HSE06 on r2SCAN+rVV10 geometries gives Zn-Ti co-doped h-BN-like AlN (16.7% Zn, 16.7% Ti of cation sites), constrained to be planar (clamped to the wurtzite phase's (0001) plane at -1% biaxial strain, one quasi-random Al32Zn8Ti8N48 cell) (remark: not checked against measurements) an energy above the wurtzite film of 403.3 meV per formula unit.
HSE06 on r2SCAN+rVV10 geometries predicts that layered hexagonal (held flat) AlN with Mg on 16.7% of the cation sites and Hf on 16.7% of the cation sites (clamped to the wurtzite phase's (0001) plane at 0% biaxial strain, one quasi-random Al32Mg8Hf8N48 cell) (remark: not checked against measurements) has an energy above the wurtzite film of 257.1 meV per formula unit.
r2SCAN gives Ca-Ti co-doped h-BN-like AlN (8.33% Ca, 8.33% Ti of cation sites), constrained to be planar (clamped to the wurtzite phase's (0001) plane at -2% biaxial strain, one quasi-random Al40Ca4Ti4N48 cell) (remark: not checked against measurements) an energy above the wurtzite film of 528.4 meV per formula unit.
HSE06 on r2SCAN+rVV10 geometries predicts that Zn-Si co-doped h-BN-like GaN (16.7% Zn, 16.7% Si of cation sites), constrained to be planar (clamped to the wurtzite phase's (0001) plane at +2% biaxial strain, one quasi-random Ga32Zn8Si8N48 cell) (remark: not checked against measurements) has an energy above the wurtzite film of 487.9 meV per formula unit.
LDA gives Mg-Ti co-doped h-BN-like GaN (16.7% Mg, 16.7% Ti of cation sites), constrained to be planar (clamped to the wurtzite phase's (0001) plane at +2% biaxial strain, one quasi-random Ga32Mg8Ti8N48 cell) (remark: not checked against measurements) an energy above the wurtzite film of 254.4 meV per formula unit.
r2SCAN+rVV10 predicts that Zn-Si co-doped h-BN-like AlN (16.7% Zn, 16.7% Si of cation sites), constrained to be planar (clamped to the wurtzite phase's (0001) plane at 0% biaxial strain, one quasi-random Al32Zn8Si8N48 cell) (remark: not checked against measurements) has an energy above the wurtzite film of 509.5 meV per formula unit.
PBEsol predicts that Mg-Hf co-doped h-BN-like AlN (8.33% Mg, 8.33% Hf of cation sites), constrained to be planar (clamped to the wurtzite phase's (0001) plane at -1% biaxial strain, one quasi-random Al40Mg4Hf4N48 cell) (remark: not checked against measurements) has an energy above the wurtzite film of 361.1 meV per formula unit.